First-principles data

monoclinic K<sub>2</sub>CN<sub>2</sub> (#12), (100)-oriented surface, 5.4 Å thin film | HISS (remark: doubtful: it includes the strain energy of another functional's geometry) | surface formation energy 0.25 J m-2
tetragonal CuMoTi<sub>6</sub> (#139), (100)-oriented surface, 10.7 Å thin film | DFT (PBEsol) | surface formation energy 2.00 J m-2
tetragonal Pt<sub>2</sub>La<sub>2</sub>Ca (#127), (100)-oriented surface, 11.9 Å thin film | HSE06 hybrid DFT (remark: doubtful: it includes the strain energy of another functional's geometry) | surface formation energy 0.93 J m-2
orthorhombic PtRh<sub>2</sub> (#62), (100)-oriented surface, 10.8 Å thin film | DFT-LDA (remark: doubtful: it includes the strain energy of another functional's geometry) | surface formation energy 2.83 J m-2
Hf4Se (I-42d), (100) surface, 4.1 Å film | r2SCAN meta-GGA | surface formation energy 1.81 J m-2
tetragonal Al<sub>3</sub>Zr<sub>2</sub> (#83), (110)-oriented surface, 9.4 Å thin film | HSE12s (remark: doubtful: it includes the strain energy of another functional's geometry) | surface formation energy 2.29 J m-2
orthorhombic Hg<sub>2</sub>CdSeTe<sub>2</sub> (#36), (010)-oriented surface, 11.7 Å thin film | r2SCAN+D4 (remark: doubtful: it includes the strain energy of another functional's geometry) | surface formation energy 0.25 J m-2
monoclinic RhZrSc<sub>4</sub> (#12), (110)-oriented surface, 6.3 Å thin film | PET-OMat-S (machine-learned potential) | surface formation energy 1.32 J m-2